First-principles data

cubic perovskite cesium europium chloride by r2SCAN+rVV10 -> dNN(Eu–Cl) 2.79 Å, dNN(Cs–Cl) 3.95 Å
MgMnO4Zn (Imma, No. 74) by r2SCAN+U -> dNN(Mn–O) 1.88 Å, dNN(Zn–O) 1.91 Å, dNN(Mg–O) 2.01 Å
1T-PtSe2 (P-3m1) by r2SCAN+rVV10 -> dNN(Pt–Se) 2.51 Å
stibivanite (O5Sb2V) (C2/c, No. 15) by r2SCAN+U -> dNN(V–O) 1.60 Å, dNN(Sb–O) 1.99 Å
rhodium ditelluride (RhTe2) (Pa-3, No. 205) by r2SCAN meta-GGA -> dNN(Rh–Te) 2.68 Å
Zn(OH)2 (P212121) by r2SCAN meta-GGA -> dNN(O–H) 0.98 Å, dNN(Zn–O) 1.94 Å
BaFe2O5Y (Pmma, No. 51) by r2SCAN+U -> dNN(Fe–O) 1.89 Å, dNN(Y–O) 2.39 Å, dNN(Ba–O) 2.79 Å
ordered W0.5Mo0.5O3 (R3m, No. 160) by r2SCAN meta-GGA -> dNN(Mo–O) 1.77 Å, dNN(W–O) 1.78 Å